Calculated properties

At the hybrid DFT (HSE06) level, CuBr in #205 (under 6 GPa pressure) shows a computed band gap of 1.9 eV. In the lab, CuBr (F-43m) at ambient pressure shows a band gap of 3.0 eV.
According to Tersoff (force field), GeSi$_5$ in #119 ((110)-plane biaxial strain: -1.5%, cell clamped out of plane) (remark: without LO-TO splitting) has a highest zone-center phonon of 548 cm⁻¹.
According to DFT (PBEsol), TaSiC2 in P63mc has a formation energy of 0.1 eV per atom.
At the DFT (PBE) level, LaY2 in P-6m2 (+1.2% uniaxial strain along [11-20]) shows a volume of 35 Å³ per atom.